Computed values

| formula | system | theory | remark | lower limit of log10 of the uptake rate on TiN(100) over that on Al2O3 at 550 °C | log10(r_TiN(100)/r_Al2O3) upper bound (550 °C) |
|---|---|---|---|---|---|
| uncovered TiN(100) compared with amorphous Al2O3 having an OH density of 7.2 nm⁻² | initial uptake of MoOCl4 after the inhibitor pyridine (100 Pa; a layer with a one-molecule gap in each cell wherever it stays), precursor at 10 Pa | transition-state theory on r2SCAN+rVV10 (no better than guessing on published processes) | this method missed its lab check on sticking probabilities; first steps on ideal surfaces, not a film's selectivity; one patch of a glass that a learned potential made; the limits are for a further step that takes 1 s or no time; the slab has a lower form; this approach missed its lab check on selectivity; uptake on TiN(100) may be too high | -2.4 | 0.0 |